RPBE-D3//r2SCAN+rVV10 gives atomic N adsorbed on fluorinated α-Al2O3(0001), with 5.1 terminal F and 5.1 bridging F per nm² (θ = 0.73 nm⁻²) (remark: not checked against measurements; a bond of the surface opens) an energy of adsorption, negative when adsorption is favorable of -0.38 eV and an energy of adsorption from half an isolated N2 molecule of 4.68 eV.
r2SCAN on r2SCAN+rVV10 geometries predicts that a surface Ru atom (bonded to 9 Ru, and to Cl of the adsorbate; 1.2 Å below the adsorbate-free surface's top heavy atom; one of 3 alike) beside reacted SiMeCl3 (split into CH3ClSi (on O and Ru) and 2 × Cl (on Ru)) on O-precovered Ru(0001) (0.25 ML, hcp sites, 2×2) (θ = 0.99 nm⁻²) (remark: other products may be lower) has a ground-state Bader charge of Ru of 0.12 e, a QTAIM charge of Ru in the presence of the core hole, including the hole's charge of -0.18 e and an initial-state ΔBE(Ru 3d5/2) range across like atoms (max − min) of 0.16 eV.
RPBE//r2SCAN+rVV10 gives the etch step (*O)SiF3 + ClF3(g) → *OClF2 + SiF4(g) (ClF3 breaking the last Si-O back bond; once the site has reacted with 1 HF) on (0001)-oriented α-quartz (SiO2) with surface fluorine at an areal density of 9.7 atoms/nm² (1.44 nm² surface cell) (remark: r2SCAN+rVV10 missed its lab check on barriers; a higher saddle may lie on the way; a lower path may exist; the saddle covers only a later part of the step; the saddle covers only part of the step) a reverse activation barrier with respect to the adsorbed final state of 2.37 eV.
r2SCAN ΔSCF on r2SCAN+rVV10 geometries gives a surface F atom (bonded to Ga, and to Mo of the adsorbate; level with the adsorbate-free surface's top heavy atom) beside reacted MoO2Cl2 (turned into Cl2FMoO2 (with F from the slab, on F and Ga)) on GaN(10-10), with one F on each top Ga and one H on each top N (θ = 1.01 nm⁻²) (remark: its lab check passed, but had no case like this; other products may be lower) a F 1s binding energy (referenced to the vacuum level of the adsorbate-free surface, calibrated to one measured line) of 691.09 eV.
LAK on r2SCAN geometries predicts that an O atom (bonded to 1 Ga and 3 Zn at 1.82 to 2.11 Å) in amorphous Ga-Zn oxide (Ga:Zn = 1:2) (defect-free, quenched sample 3) (remark: such values missed their lab check; a learned potential made the glass) has a NQCC C_Q for ¹⁷O of -1.98 MHz.
optB88-vdW on rev-vdW-DF2 geometries gives an ordered monolayer of the phosphonic acid C7H9O3P (R-PO(OH)2 → RPO3H* + ½ H2, R = benzyl) on clean Ni(111) (molecules packed at 3.85 per nm², 2 to a cell) (remark: not checked against measurements; uncertain by about 0.2 μB) a change in spin moment of the ferromagnetic slab upon adsorption of 0.2 μB per molecule.
LDA predicts that the AbBcA BaCcB → AbBcA CbAaC slide of an α-In2Se3-type In2S3 bilayer, upper layer fourfold side up, lower fourfold side down (-4% equibiaxial strain, bottom-up stacking notation, uppercase anions) (remark: not checked against measurements; a layer's own planes slip at some shifts, so it may keep its form only by symmetry) has a shear domain wall energy (Frenkel-Kontorova model) of 0.700 eV/nm, a tensile domain wall energy (Frenkel-Kontorova model) of 1.323 eV/nm and a width of a tensile stacking boundary according to the Frenkel-Kontorova model of 7.22 nm.
HSE06 predicts that Se replacing O (SeO) in beta-Ga2O3 [C2/m, monoclinic] (charge +3, spin 1/2, on the O site with 3 Ga at a mean 1.91 Å, about C1 symmetry, nucleus: O with 3 Ga at 1.81 to 1.94 Å, 2.98 Å from the atom with the most spin) (remark: this charge is never the stable one) has a site-projected net spin of p character (PAW sphere) of 0.027 electrons.